Computed values

Q: What does DFT (r2SCAN) give for UFe2Si2 (I4/mmm)?
A: The Drude plasma energy ħΩ_p is 3.61 eV, the Fermi velocity vF (rms) is 4.14 ×10⁵ m/s, the electrical resistivity times electron MFP is 18.4 ×10⁻¹⁶ Ω m², the minimum unscreened plasma frequency is 3.29 eV, the maximum Drude plasma frequency is 4.18 eV and the ρλ product along the best axis is 14.7 ×10⁻¹⁶ Ω m².

Q: What does DFT (r2SCAN) give for Mo₆NiSe₈ (P1)?
A: The Drude plasma energy ħΩ_p is 0.59 eV, the Fermi velocity vF (rms) is 1.51 ×10⁵ m/s, the electrical resistivity times electron MFP is 231 ×10⁻¹⁶ Ω m², the minimum unscreened plasma frequency is 0.42 eV, the maximum Drude plasma frequency is 0.76 eV and the ρλ product along the best axis is 149 ×10⁻¹⁶ Ω m².

Q: What does DFT (r2SCAN) give for Pd₄Mg₃Ca₂ (Cmce)?
A: The Drude plasma energy ħΩ_p is 3.28 eV, the Fermi velocity vF (rms) is 5.02 ×10⁵ m/s, the electrical resistivity times electron MFP is 24.7 ×10⁻¹⁶ Ω m², the minimum unscreened plasma frequency is 3.07 eV, the maximum Drude plasma frequency is 3.53 eV and the ρλ product along the best axis is 22.1 ×10⁻¹⁶ Ω m².

Task: estimate the DFT (r2SCAN) result for Zn₇PtBa₂ (P4̄m2).
Answer: Drude plasma energy ħΩ_p 4.35 eV, Fermi velocity vF (rms) 5.16 ×10⁵ m/s, electrical resistivity times electron MFP 14.7 ×10⁻¹⁶ Ω m², minimum unscreened plasma frequency 3.33 eV, maximum Drude plasma frequency 4.77 eV and ρλ product along the best axis 12.3 ×10⁻¹⁶ Ω m²

Task: estimate the DFT (r2SCAN) result for Al₂Pd₅ZrY₂ (P4/mbm).
Answer: Drude plasma energy ħΩ_p 3.76 eV, Fermi velocity vF (rms) 4.02 ×10⁵ m/s, electrical resistivity times electron MFP 15.4 ×10⁻¹⁶ Ω m², minimum unscreened plasma frequency 2.90 eV, maximum Drude plasma frequency 5.07 eV and ρλ product along the best axis 9.38 ×10⁻¹⁶ Ω m²

Task: estimate the r2SCAN+U result for TaMn₂O₅ (Cmcm).
Answer: Drude plasma energy ħΩ_p 1.20 eV, Fermi velocity vF (rms) 1.44 ×10⁵ m/s, electrical resistivity times electron MFP 56.8 ×10⁻¹⁶ Ω m², minimum unscreened plasma frequency 0.91 eV, maximum Drude plasma frequency 1.42 eV and ρλ product along the best axis 45.6 ×10⁻¹⁶ Ω m²

Q: What does DFT (r2SCAN) give for PbCuSm (P6₃mc)?
A: The Drude plasma energy ħΩ_p is 1.83 eV, the Fermi velocity vF (rms) is 4.83 ×10⁵ m/s, the electrical resistivity times electron MFP is 83.9 ×10⁻¹⁶ Ω m², the minimum unscreened plasma frequency is 1.22 eV, the maximum Drude plasma frequency is 2.07 eV and the ρλ product along the best axis is 69.5 ×10⁻¹⁶ Ω m².

Task: estimate the DFT (r2SCAN) result for AlPdY₂ (P4/mmm).
Answer: Drude plasma energy ħΩ_p 4.23 eV, Fermi velocity vF (rms) 5.51 ×10⁵ m/s, electrical resistivity times electron MFP 16.0 ×10⁻¹⁶ Ω m², minimum unscreened plasma frequency 4.12 eV, maximum Drude plasma frequency 4.45 eV and ρλ product along the best axis 14.5 ×10⁻¹⁶ Ω m²

Task: estimate the DFT (r2SCAN) result for ZnCo₃Mn₂ (Cmmm).
Answer: Drude plasma energy ħΩ_p 4.40 eV, Fermi velocity vF (rms) 3.46 ×10⁵ m/s, electrical resistivity times electron MFP 10.6 ×10⁻¹⁶ Ω m², minimum unscreened plasma frequency 4.00 eV, maximum Drude plasma frequency 4.92 eV and ρλ product along the best axis 8.04 ×10⁻¹⁶ Ω m²

Task: estimate the DFT (r2SCAN) result for PtRhTaTi (I4̄m2).
Answer: Drude plasma energy ħΩ_p 4.77 eV, Fermi velocity vF (rms) 4.71 ×10⁵ m/s, electrical resistivity times electron MFP 11.0 ×10⁻¹⁶ Ω m², minimum unscreened plasma frequency 4.69 eV, maximum Drude plasma frequency 4.81 eV and ρλ product along the best axis 9.35 ×10⁻¹⁶ Ω m²

Q: What does DFT (r2SCAN) give for Sn₃Mo₂Nb₄C₃ (C2/c)?
A: The Drude plasma energy ħΩ_p is 3.82 eV, the Fermi velocity vF (rms) is 3.90 ×10⁵ m/s, the electrical resistivity times electron MFP is 14.7 ×10⁻¹⁶ Ω m², the minimum unscreened plasma frequency is 2.74 eV, the maximum Drude plasma frequency is 4.30 eV and the ρλ product along the best axis is 12.0 ×10⁻¹⁶ Ω m².

Q: What does DFT (r2SCAN) give for Ta2Nb2C3 (C2/m)?
A: The Drude plasma energy ħΩ_p is 4.23 eV, the Fermi velocity vF (rms) is 4.87 ×10⁵ m/s, the electrical resistivity times electron MFP is 14.2 ×10⁻¹⁶ Ω m², the minimum unscreened plasma frequency is 4.00 eV, the maximum Drude plasma frequency is 4.48 eV and the ρλ product along the best axis is 13.6 ×10⁻¹⁶ Ω m².

Task: estimate the DFT (r2SCAN) result for TaNbB4 (Immm).
Answer: Drude plasma energy ħΩ_p 8.13 eV, Fermi velocity vF (rms) 8.47 ×10⁵ m/s, electrical resistivity times electron MFP 6.77 ×10⁻¹⁶ Ω m², minimum unscreened plasma frequency 7.60 eV, maximum Drude plasma frequency 8.58 eV and ρλ product along the best axis 6.09 ×10⁻¹⁶ Ω m²

Q: What does DFT (r2SCAN) give for Ce6Mg23As (Fm-3m)?
A: The Drude plasma energy ħΩ_p is 1.97 eV, the Fermi velocity vF (rms) is 2.46 ×10⁵ m/s, the electrical resistivity times electron MFP is 36.5 ×10⁻¹⁶ Ω m² and the degree of transport spin polarisation is -11 %.

Q: What does DFT (r2SCAN) give for MnTi₄Sb₂ (I4/mcm)?
A: The Drude plasma energy ħΩ_p is 1.88 eV, the Fermi velocity vF (rms) is 2.51 ×10⁵ m/s, the electrical resistivity times electron MFP is 37.8 ×10⁻¹⁶ Ω m², the minimum unscreened plasma frequency is 1.20 eV, the maximum Drude plasma frequency is 2.78 eV and the ρλ product along the best axis is 18.8 ×10⁻¹⁶ Ω m².

Q: What does DFT (r2SCAN) give for NbCuS₃ (Cmcm)?
A: The Drude plasma energy ħΩ_p is 1.05 eV, the Fermi velocity vF (rms) is 3.09 ×10⁵ m/s, the electrical resistivity times electron MFP is 141 ×10⁻¹⁶ Ω m², the minimum unscreened plasma frequency is 0.88 eV, the maximum Drude plasma frequency is 1.28 eV and the ρλ product along the best axis is 99.2 ×10⁻¹⁶ Ω m².

Q: What does r2SCAN+rVV10 give for Ba₄As₃ (I4̄3d)?
A: The Drude plasma energy ħΩ_p is 1.41 eV, the Fermi velocity vF (rms) is 1.47 ×10⁵ m/s, the electrical resistivity times electron MFP is 42.9 ×10⁻¹⁶ Ω m² and the degree of transport spin polarisation is -1 %.

Task: estimate the DFT (r2SCAN) result for Y6GeAs3S2 (C2/m).
Answer: Drude plasma energy ħΩ_p 3.18 eV, Fermi velocity vF (rms) 7.10 ×10⁵ m/s, electrical resistivity times electron MFP 36.8 ×10⁻¹⁶ Ω m², minimum unscreened plasma frequency 2.72 eV, maximum Drude plasma frequency 3.50 eV and ρλ product along the best axis 31.2 ×10⁻¹⁶ Ω m²

Task: estimate the DFT (r2SCAN) result for PdVTa₆ (I4/mmm).
Answer: Drude plasma energy ħΩ_p 3.86 eV, Fermi velocity vF (rms) 3.57 ×10⁵ m/s, electrical resistivity times electron MFP 13.1 ×10⁻¹⁶ Ω m², minimum unscreened plasma frequency 3.17 eV, maximum Drude plasma frequency 4.17 eV and ρλ product along the best axis 11.3 ×10⁻¹⁶ Ω m²

Task: estimate the DFT (r2SCAN) result for Ga₆Pd₄La (P6̄m2).
Answer: Drude plasma energy ħΩ_p 4.91 eV, Fermi velocity vF (rms) 6.71 ×10⁵ m/s, electrical resistivity times electron MFP 14.7 ×10⁻¹⁶ Ω m², minimum unscreened plasma frequency 4.12 eV, maximum Drude plasma frequency 6.19 eV and ρλ product along the best axis 9.80 ×10⁻¹⁶ Ω m²

Q: What does DFT (r2SCAN) give for PtBiSe (P3m1)?
A: The Drude plasma energy ħΩ_p is 5.59 eV, the Fermi velocity vF (rms) is 7.53 ×10⁵ m/s, the electrical resistivity times electron MFP is 12.9 ×10⁻¹⁶ Ω m², the minimum unscreened plasma frequency is 4.55 eV, the maximum Drude plasma frequency is 6.05 eV and the ρλ product along the best axis is 11.1 ×10⁻¹⁶ Ω m².

Q: What does DFT (r2SCAN) give for SnPdCe (Pnma)?
A: The Drude plasma energy ħΩ_p is 2.06 eV, the Fermi velocity vF (rms) is 2.15 ×10⁵ m/s, the electrical resistivity times electron MFP is 27.9 ×10⁻¹⁶ Ω m², the minimum unscreened plasma frequency is 1.81 eV, the maximum Drude plasma frequency is 2.18 eV and the ρλ product along the best axis is 24.6 ×10⁻¹⁶ Ω m².

Q: What does DFT (r2SCAN) give for PbNi₆Y₁₂ (Im3̄)?
A: The Drude plasma energy ħΩ_p is 1.73 eV, the Fermi velocity vF (rms) is 1.81 ×10⁵ m/s, the electrical resistivity times electron MFP is 32.8 ×10⁻¹⁶ Ω m² and the degree of transport spin polarisation is 2 %.

Task: estimate the DFT (r2SCAN) result for NbTi₃ (P6₃/mmc).
Answer: Drude plasma energy ħΩ_p 4.05 eV, Fermi velocity vF (rms) 2.54 ×10⁵ m/s, electrical resistivity times electron MFP 8.38 ×10⁻¹⁶ Ω m², minimum unscreened plasma frequency 4.02 eV, maximum Drude plasma frequency 4.12 eV and ρλ product along the best axis 7.39 ×10⁻¹⁶ Ω m²